First-principles data

compound & symmetry & system & functional & remark & specific surface energy [J/m²] \\
\hline
Cu2HfI6 & P-1 & (11-1) surface & r²SCAN+rVV10 & - & 0.11 \\
SiTe & Cmc21 & (010) surface & r²SCAN+rVV10 & - & 0.18 \\
Ba₅O₉Sn₂(100) surface & C2/m, #12 & - & r²SCAN & - & 0.65 \\
CuGePt₁₄(12-2) surface & P2/m, #10 & - & r²SCAN & - & 1.60 \\
Rb2Ba3GaTa3O13 & Cmcm & (111) surface & r²SCAN+rVV10 & - & 1.21 \\
MnPV(131) surface & P-62m, #189 & - & r²SCAN+rVV10 & - & 1.95 \\
Mg2ZnS3 & Cmc21 & (010) surface & r²SCAN & - & 0.58 \\
In₂Se₂Zr(01-13) surface & P-3m1, #164 & - & r²SCAN+rVV10 & perhaps lowered by a distortion & 0.33 \\
Al₇GaLa₈O₂₄(110) surface & Pm-3m, #221 & - & r²SCAN & may be polar & 4.13 \\
Zr3Ta2Zn3C & P63/mcm & (11-20) surface & GGA-PBEsol & - & 2.03 \\
As₄CdMg(010) surface & Pc, #7 & - & r²SCAN & - & 0.63 \\
Ga5O6 & C2/m & (100) surface & r²SCAN & - & 0.57 \\